Computed values

Q: What does PBE+D3(BJ) give for Sb_S (next to 3 Re) in SnReS4 (space group P-6m2, hexagonal) (1 of 16 replaced)?
A: The average DOS within approximately ±0.4 eV of the Fermi level is 0.344 states/eV per atom.

Task: estimate the DFT-PBE result for the (10-10) face of WN (tungsten mononitride) (space group P63mc, hexagonal) (thickness t = 10.0 Å) (remark: doubtful: it includes the strain energy of another functional's geometry).
Answer: surface energy γ 1.0 J/m^2

Task: estimate the DFT-PBE result for the (010) surface of Al3InP2Sb2 (space group Cm) (4.2 Å film).
Answer: conduction band minimum below the vacuum level 3.7 eV

Q: What does PBE+D3(BJ) give for ordered Al1.5Ga0.5O3 (space group Cm, monoclinic) (remark: doubtful: it includes the strain energy of another functional's geometry)?
A: The energy of mixing ΔE_mix (reference states: Ga2O3 and Al2O3, both in space group C2/m) is 16.73 meV atom⁻¹.